Computed values

## pristine Ta(110), ordered monolayer of the phosphonic acid C12H24F3O3P (R-PO(OH)2 → RPO3H* + ½ H2, R = 12,12,12-trifluorododecyl), surface density 3.72 molecules per nm², 2 in each cell
r2SCAN+rVV10 on rev-vdW-DF2 geometries results
remark: not checked against measurements
energy of reaction per attached molecule starting from the unfunctionalised substrate and the gas (negative if downhill): -4.33 eV
work function of the bare surface: 5.00 eV

## bare Ir(111), ordered monolayer of the phosphonic acid C6H7O3P (R-PO(OH)2 → RPO3* + H2, R = phenyl), 5.24 molecules per nm², 2 per cell
r2SCAN+rVV10 on rev-vdW-DF2 geometries results
remark: not checked against measurements; a thicker slab probably binds a little more strongly
energy of reaction per attached molecule starting from the unfunctionalised substrate and the gas (negative if downhill): -1.62 eV

## bare w-ZnO(10-10), ordered monolayer of the carboxylic acid C12H22O2 (R-COOH → RCOO* + H*, R = undec-10-enyl, H* on a surface anion), surface density 4.47 molecules per nm², 3 in each cell
rev-vdW-DF2 results
remark: not checked against measurements
energy of reaction per attached molecule starting from the unfunctionalised substrate and the gas (negative if downhill): -2.76 eV
ΔE_rxn per unit area (vs uncoated surface + gas, negative if exothermic): -12.4 eV/nm²

## pristine Ag(111), ordered monolayer of the phosphonic acid C4H11O3P (R-PO(OH)2 → RPO3* + H2, R = butyl), surface density 3.47 molecules per nm², 1 in each cell
BEEF-vdW on rev-vdW-DF2 geometries results
remark: not checked against measurements
energy of reaction per attached molecule starting from the unfunctionalised substrate and the gas (negative if downhill): -0.02 eV
work function of the bare surface: 4.63 eV

## diamond(111), with one H on each top C atom, ordered monolayer of the alkene C14H28 (C-H* + R-CH=CH2 → C-CH2CH2R*, R = dodecyl), 5.21 molecules per nm², 2 per cell
rev-vdW-DF2 results
remark: not checked against measurements
energy of reaction per attached molecule starting from the unfunctionalised substrate and the gas (negative if downhill): -1.29 eV
ΔE_rxn per unit area (vs uncoated surface + gas, negative if exothermic): -6.8 eV/nm²

## pristine Au(111), ordered monolayer of the sulfonic acid C10H5F17O3S (R-SO3H → RSO3* + ½ H2, R = 1H,1H,2H,2H-perfluorodecyl), surface density 2.29 molecules per nm², 1 in each cell
r2SCAN+rVV10 on rev-vdW-DF2 geometries results
remark: not checked against measurements; without the herringbone reconstruction
energy of reaction per attached molecule starting from the unfunctionalised substrate and the gas (negative if downhill): -0.94 eV
work function of the bare surface: 5.28 eV

## clean NiAl(110) surface, ordered monolayer of the phosphonic acid C6H2F5O3P (R-PO(OH)2 → RPO3H* + ½ H2, R = pentafluorophenyl), surface density 4.33 molecules per nm², 2 in each cell
BEEF-vdW on rev-vdW-DF2 geometries results
remark: not checked against measurements
energy of reaction per attached molecule starting from the unfunctionalised substrate and the gas (negative if downhill): -1.94 eV
work function of the bare surface: 4.89 eV

## pristine (010) surface of β-Ga2O3, ordered monolayer of the phosphonic acid C6H7O3P (R-PO(OH)2 → RPO3H* + H*, R = phenyl, H* on a surface anion), surface density 1.46 molecules per nm², 1 in each cell
rev-vdW-DF2 results
remark: not checked against measurements; the uncoated surface has a lower, rebuilt form; protons moved, so the layer isn't quite the equation's product
energy of reaction per attached molecule starting from the unfunctionalised substrate and the gas (negative if downhill): -4.44 eV
ΔE_rxn per unit area (vs uncoated surface + gas, negative if exothermic): -6.5 eV/nm²